Calculated properties

| formula | symmetry | system | theory | remark | calculated band gap [eV] | experimental value |
|---|---|---|---|---|---|---|
| MnAlSi | I4/mmm | - | HSE06 | - | 0.00 | - |
| BSb | P4$_2$/mnm | - | HSE06 | - | 1.17 | - |
| BaSrCdCl$_6$ | Imm2 | - | RS-DDH+SOC | - | 5.48 | - |
| LaLuCu$_2$O$_2$Se$_2$ | P4mm | -1% (100) biaxial strain | r2SCANh | - | 2.16 | - |
| PdAlTe$_4$ | C2/m | - | optB88-vdW | - | 0.00 | - |
| SrNi$_2$P$_2$ | I4/mmm | - | PBEsol+DMFT | - | 0.00 | SrNi2P2 (phase not stated): band gap = 0 eV (a metal, no gap) |
| AgTlSe | Pnma | - | MGGAC | - | 1.06 | - |
| BiGaO$_3$ | Cm | P = 12 GPa | HSE06 | doubtful: the cell may not be fully relaxed | 2.97 | - |